* La in place of Ni at the interface of NiSi2(001) on Si(001), 0.84×10¹⁴ per cm²: r2SCAN (remark: another sort of site lies lower; the Fermi level reaches a band edge; an idealized interface; this method failed its lab check) change in n-type Schottky barrier height (doped − undoped) -0.21 eV